compound & space group & system & theory & result & observed \\
\hline
NbSi2C3 & I-4m2 & Ta substituting for Nb, 1 in 5 & DFT (PBEsol) & length of lattice vector a 3.161 angstrom; cell parameter along the c axis 13.91 angstrom; average nearest-neighbor distance at the 4-coordinate dopant site 2.066 angstrom; per-atom volume change ΔV/V$_{0}$ 0.020 % & - \\
In$_{2}$AlGaSb$_{3}$As & P1 & Sn$_\text{In}$ (next to 1 As and 3 Sb), sublattice concentration 1/8 & DFT (r2SCAN) & length of lattice vector a 4.428 angstrom; length of lattice vector b 7.654 angstrom; cell parameter along the c axis 7.660 angstrom; average nearest-neighbor distance at the 4-coordinate dopant site 2.795 angstrom; per-atom volume change ΔV/V$_{0}$ 1.021 % & - \\
Li$_{5}$TiP$_{3}$ & P-1 & - & DFT (PBEsol) & length of lattice vector a 5.850 angstrom; length of lattice vector b 7.132 angstrom; cell parameter along the c axis 8.188 angstrom & - \\
BiSb$_{3}$Se$_{2}$Te$_{4}$ & - & Ge$_\text{Sb}$ (site 1 of 3) in a sheet, sublattice concentration 1/6 & DFT (PBEsol) & length of lattice vector a 4.128 angstrom; length of lattice vector b 7.191 angstrom; out-of-plane distance between the outermost atoms 7.078 angstrom; average nearest-neighbor distance at the 6-coordinate dopant site 2.861 angstrom; ΔA$_{atom}$/A$_{atom}$ -1.700 % & - \\
AlB2-type hafnium diboride & P6/mmm & Mg$_\text{Hf}$, Mg doping level: 12.5% & DFT (r2SCAN) & length of lattice vector a 3.126 angstrom; cell parameter along the c axis 3.485 angstrom; average nearest-neighbor distance at the 12-coordinate dopant site 2.503 angstrom; per-atom volume change ΔV/V$_{0}$ -0.284 % & - \\
GaAl$_{2}$As$_{3}$ & C2/m & - & DFT (PBEsol) & length of lattice vector a 6.430 angstrom; length of lattice vector b 11.25 angstrom; cell parameter along the c axis 3.735 angstrom & - \\
BeZn$_{2}$Te$_{3}$ & Imm2 & - & DFT (PBEsol) & length of lattice vector a 4.172 angstrom; length of lattice vector b 12.52 angstrom; cell parameter along the c axis 5.928 angstrom; calculated density 5.606 g/cm^3; ⟨d$_{NN}$⟩ 2.496 angstrom; average bond length from Zn to its 4 closest atoms 2.617 angstrom & - \\
ScAl$_{2}$N$_{3}$ & P6$_{3}$mc & - & DFT (r2SCAN) & length of lattice vector a 3.233 angstrom; cell parameter along the c axis 15.50 angstrom & - \\
Sc$_{2}$AlN$_{3}$ & P-3m1 & Zn$_\text{Al}$, sublattice concentration 1/4 & DFT (PBEsol) & length of lattice vector a 3.099 angstrom; cell parameter along the c axis 7.478 angstrom; average nearest-neighbor distance at the 6-coordinate dopant site 2.191 angstrom; per-atom volume change ΔV/V$_{0}$ 1.282 % & - \\
silicon(IV) selenide & P2$_{1}$/c & Cl$_\text{Se}$ (site 1 of 4), Cl doping level: 6.25% & r²SCAN+D3(BJ) & length of lattice vector a 6.306 angstrom; length of lattice vector b 17.32 angstrom; cell parameter along the c axis 6.212 angstrom; average nearest-neighbor distance at the 2-coordinate dopant site 2.632 angstrom; per-atom volume change ΔV/V$_{0}$ 2.033 % & - \\
zirconium(IV) selenide & P-3m1 & Sb$_\text{Se}$, doped at 1 in 18, biaxially strained by +0.75% in the (0001) plane & PBE+D3(BJ) & length of lattice vector a 3.768 angstrom; cell parameter along the c axis 6.014 angstrom; average nearest-neighbor distance at the 3-coordinate dopant site 2.909 angstrom; per-atom volume change ΔV/V$_{0}$ -0.148 % & - \\
Ta2Nb3N5 & P-6m2 & C substituting for N (next to 3 Nb and 3 Ta), 6.67% C & DFT (PBEsol) & length of lattice vector a 2.937 angstrom; cell parameter along the c axis 14.30 angstrom; average nearest-neighbor distance at the 6-coordinate dopant site 2.216 angstrom; per-atom volume change ΔV/V$_{0}$ 0.291 % & - \\
Nb4C3Si & P63/mmc & Hf substituting for Nb (3-fold site), 12.5% Hf & DFT (r2SCAN) & length of lattice vector a 3.191 angstrom; cell parameter along the c axis 23.10 angstrom; average nearest-neighbor distance at the 3-coordinate dopant site 2.239 angstrom; per-atom volume change ΔV/V$_{0}$ 1.270 % & - \\
TiNb$_{2}$MoN$_{4}$ & P-3m1 & C$_\text{N}$ (next to 3 Mo and 3 Nb), C doping level: 6.25% & DFT (PBEsol) & length of lattice vector a 2.906 angstrom; cell parameter along the c axis 11.18 angstrom; average nearest-neighbor distance at the 6-coordinate dopant site 2.174 angstrom; per-atom volume change ΔV/V$_{0}$ 0.415 % & - \\
GaAl$_{3}$B$_{2}$P$_{6}$ & Cm & Ge$_\text{Al}$ (site 2 of 3), sublattice concentration 1/9 & DFT (PBE) & length of lattice vector a 13.67 angstrom; length of lattice vector b 3.643 angstrom; cell parameter along the c axis 8.715 angstrom; average nearest-neighbor distance at the 4-coordinate dopant site 2.338 angstrom; per-atom volume change ΔV/V$_{0}$ -0.081 % & - \\
rock salt potassium fluoride & - & - & DFT (PBE) & length of lattice vector a 5.421 angstrom; calculated density 2.422 g/cm^3; ⟨d$_{NN}$⟩ 2.711 angstrom; minimum atomic pair distance r$_{min}$ 2.711 angstrom & a = 5.33 Å, density 2.481 g/cm³ (NaCl type, 293 K) \\